Computed values

Q: What does HSE06 hybrid DFT give for Ir substituting for Co (site 1 of 2) in Co2NiCuAl4 [Pmm2] (1 in 8)?
A: The density of states within about 0.4 eV of the Fermi level is 0.202 states/eV per atom.

Q: What does GGA-PBEsol give for the neutral V$_{\mathrm{Ru}}$ defect in ZrRuAl [Cmcm] (36-atom host supercell)?
A: The density of states within about 0.4 eV of the Fermi level is 0.631 states/eV per atom.

Task: estimate the rev-vdW-DF2 result for Pt$_2$Se$_3$Te [P2/m].
Answer: density of states within about 0.4 eV of the Fermi level 0.297 states/eV per atom

Q: What does r2SCAN meta-GGA give for Zr2AuHg [Fmmm]?
A: The density of states within about 0.4 eV of the Fermi level is 0.935 states/eV per atom.

Task: estimate the r2SCAN+SOC result for Lu substituting for Y (6-fold site) in Y8CP3Se3 [R-3m] (1 in 16).
Answer: density of states within about 0.4 eV of the Fermi level 0.454 states/eV per atom

Task: estimate the GGA-PBEsol result for the neutral V$_{\mathrm{La}}$ defect in LaPtGe$_2$ [P2$_1$/m] (32-atom host supercell).
Answer: density of states within about 0.4 eV of the Fermi level 0.435 states/eV per atom

Q: What does HSEsol give for a neutral Al vacancy (next to 6 Al and 6 Ti) in Ti5NbAl2C4 [P3m1] (48-atom cell)?
A: The density of states within about 0.4 eV of the Fermi level is 0.308 states/eV per atom.

Q: What does r2SCAN+SOC give for Au [Im-3m]?
A: The density of states within about 0.4 eV of the Fermi level is 0.273 states/eV per atom.

Q: What does HSE06 hybrid DFT give for Mn$_2$Fe$_2$NiPd$_2$ [I4mm]?
A: The density of states within about 0.4 eV of the Fermi level is 0.381 states/eV per atom, the spin polarisation near the Fermi level is -45.85 % and the largest spin moment on one atom is 3.876 μB.

Task: estimate the GGA-PBEsol result for the neutral V$_{\mathrm{Hf}}$ defect (8-fold site) in Hf$_2$CoCu$_3$Al$_2$ [P3m1] (32-atom host supercell).
Answer: density of states within about 0.4 eV of the Fermi level 0.560 states/eV per atom

Q: What does HSEsol give for the Ge$_{\mathrm{Ga}}$ defect (10-fold site) in Sr$_2$Ga$_3$ [Fdd2] (on 1 of 18 sublattice sites)?
A: The density of states within about 0.4 eV of the Fermi level is 0.381 states/eV per atom.

Q: What does GGA-PBEsol give for the Sc$_{\mathrm{Cu}}$ defect in Ba$_2$CuO$_3$ [Immm] (on 1 of 5 sublattice sites) (remark: doubtful: a missing or small moment may come from starting with too little spin, or none)?
A: The density of states within about 0.4 eV of the Fermi level is 0.160 states/eV per atom.

Q: What does GGA-PBEsol give for Sr$_3$Pd$_7$In$_2$ [R$\bar{3}$m]?
A: The density of states within about 0.4 eV of the Fermi level is 0.429 states/eV per atom.

Task: estimate the r2SCAN meta-GGA result for a neutral Li interstitial in NiAlS2 [I-42d] (32-atom cell) (remark: doubtful: the cells may differ in a second way, such as a distortion that only some of them made, so their differences needn't come from the stated change).
Answer: density of states within about 0.4 eV of the Fermi level 0.292 states/eV per atom

Q: What does rMS-RPBEl give for the neutral Al$_{\mathrm{Mn}}$ defect (6-fold site) in Mn$_3$Al$_2$B$_2$ [Cmmm] (35-atom host supercell)?
A: The density of states within about 0.4 eV of the Fermi level is 0.468 states/eV per atom, the spin polarisation near the Fermi level is -25.97 %, the net spin moment of the cell is 8.531 μB and the largest spin moment on one atom is 2.064 μB.

Task: estimate the r2SCAN+rVV10 result for MoRu$_2$Ni$_2$ [I4mm].
Answer: density of states within about 0.4 eV of the Fermi level 1.176 states/eV per atom

Q: What does GGA-PBEsol give for the Pd$_{\mathrm{Cu}}$ defect (site 2 of 2) in La$_2$Cu$_3$Ga [Fmmm] (16.7% Pd doping)?
A: The density of states within about 0.4 eV of the Fermi level is 0.782 states/eV per atom.

Task: estimate the DFT-LDA result for the neutral Si$_{\mathrm{Ni}}$ defect in SrNi$_2$Si$_2$N [I4/mmm] (30-atom host supercell).
Answer: density of states within about 0.4 eV of the Fermi level 0.341 states/eV per atom

Q: What does r2SCAN+SOC give for the Ge$_{\mathrm{Ga}}$ defect in Ir$_2$Ni$_5$Ga [Fmmm] (on 1 of 4 sublattice sites)?
A: The density of states within about 0.4 eV of the Fermi level is 1.233 states/eV per atom.

Task: estimate the GGA-PBEsol result for the neutral V$_{\mathrm{Hf}}$ defect (site 6 of 7) in Hf$_7$TaC$_6$N$_2$ [Cm] (48-atom host supercell).
Answer: density of states within about 0.4 eV of the Fermi level 0.223 states/eV per atom

Q: What does GGA-PBEsol give for a neutral Co interstitial in Ta2Co3Au2 [R-3m] (28-atom cell) (remark: doubtful)?
A: The density of states within about 0.4 eV of the Fermi level is 0.781 states/eV per atom, the spin polarisation near the Fermi level is -0.93 %, the net spin moment of the cell is 0.248 μB and the largest spin moment on one atom is 0.930 μB.

Q: What does r2SCAN meta-GGA give for the Sr$_{\mathrm{La}}$ defect (site 1 of 2) in CaLa$_5$S$_8$ [I$\bar{4}$] (on 1 of 10 sublattice sites)?
A: The density of states within about 0.4 eV of the Fermi level is 0.473 states/eV per atom.

Task: estimate the r2SCAN meta-GGA result for the Cr$_{\mathrm{Fe}}$ defect in FeCuGe$_4$ [Fmmm] (on 1 of 4 sublattice sites).
Answer: density of states within about 0.4 eV of the Fermi level 0.437 states/eV per atom

Q: What does HSE06+D3(BJ) give for hexagonal Sb$_2$Te [P$\bar{3}$m1] (remark: doubtful)?
A: The density of states within about 0.4 eV of the Fermi level is 0.134 states/eV per atom.

Task: estimate the GGA-PBEsol result for B2 nickel monoaluminide [Pm$\bar{3}$m].
Answer: density of states within about 0.4 eV of the Fermi level 0.444 states/eV per atom

Task: estimate the HISS result for the Ta$_{\mathrm{Sc}}$ defect in CaScTiPt$_2$ [I$\bar{4}$m2] (on 1 of 5 sublattice sites).
Answer: density of states within about 0.4 eV of the Fermi level 0.515 states/eV per atom

Q: What does r2SCAN meta-GGA give for Ru substituting for Fe in NbFeB4 [P6/mmm] (1 in 4)?
A: The density of states within about 0.4 eV of the Fermi level is 0.336 states/eV per atom.

Q: What does GGA-PBEsol give for the neutral Vac$_{\mathrm{V}}$ defect in VCrB$_2$ [Amm2] (28-atom host supercell)?
A: The density of states within about 0.4 eV of the Fermi level is 0.432 states/eV per atom.

Q: What does r2SCAN+SOC give for the neutral Pt$_{\mathrm{Ga}}$ defect (site 3 of 3) in Y$_2$Pt$_3$CuGa$_4$ [P$\bar{4}$m2] (30-atom host supercell)?
A: The density of states within about 0.4 eV of the Fermi level is 0.486 states/eV per atom.

Q: What does GGA-PBEsol give for the neutral V$_{\mathrm{Ba}}$ defect (site 1 of 4) in Ba$_8$SrPt$_4$ [P$\bar{1}$] (26-atom host supercell)?
A: The density of states within about 0.4 eV of the Fermi level is 0.703 states/eV per atom.

Q: What does sX-LDA give for a neutral As-on-Ga antisite (site 2 of 2) in Ga2NAs [Pmc21] (32-atom cell)?
A: The density of states within about 0.4 eV of the Fermi level is 0.017 states/eV per atom.

Task: estimate the SCAN result for Mo$_3$AsP$_2$ [R32].
Answer: density of states within about 0.4 eV of the Fermi level 0.400 states/eV per atom